Q: What does r2SCAN+rVV10 give for V (110) on a LiF (110) (rock salt structure) substrate?
A: The interfacial distance is 2.33 Å.

Q: What does r2SCAN+rVV10 with HSE06 band edges give for R-3c Ni3C(10-14) on Fm-3m Li3Sb(110) (remark: this method failed a lab check: a barrier's change between two metals on one substrate)?
A: The electron barrier height is 0.584 eV and the hole barrier height is 0.445 eV.

Q: What does r2SCAN+rVV10 give for P-6m2 MoP(0001) on P63mc AlN(0001)A, fit 3?
A: The minimum distance across the interface d_min is 2.26 Å.

Task: estimate the r2SCAN+rVV10 result for Ir(001) on Ga2O3(100) (β-gallia structure).
Answer: interfacial distance 2.22 Å

Q: What does r2SCAN+rVV10 with HSE06 band edges give for Fm-3m KF(100) on I41/a SrZnF4(001)?
A: The barrier height for holes going from KF to SrZnF4 is 0.391 eV and the barrier height for electrons going from SrZnF4 to KF is 1.13 eV.

Q: What does r2SCAN give for hexagonal RbC9 in P6/mmm?
A: The net spin moment is 0.00 μB per atom.

Q: What does r2SCAN+rVV10 give for P63/mmc Ru(0001) on Pm-3m MgPd(100)?
A: The interfacial work of separation is 3.52 J/m2, the minimum distance across the interface d_min is 2.62 Å and the contact potential is 0.667 eV.

Q: What does r2SCAN+rVV10 with HSE06 band edges give for the cubic ScSe (100)/cubic LiCl (100) interface, coincidence cell 2 (remark: this method failed a lab check: a barrier's change between two metals on one substrate)?
A: The electron barrier height is 2.07 eV and the hole barrier height is 5.82 eV.